Calculated properties

crystal & system & theory & remark & polarisation switching barrier [meV per formula unit] & end-point energy difference of the switching path (final minus initial) at fixed dopant arrangement [meV per formula unit] & half the switched polarization along c [μC cm⁻²] \\
\hline
polar orthorhombic Hf0.5Zr0.5O2 (space group Pca2_1) with 12.5% of the cations replaced by La and 6.25% by W & no applied stress, one quasirandom Hf13Zr13La4W2O64 supercell, single-domain homogeneous reversal, Pbcm-mediated, O crossing from one side of the cation planes to the other & r2SCAN meta-GGA & not checked against measurements & 167.0 & -2.1 & 77.0 \\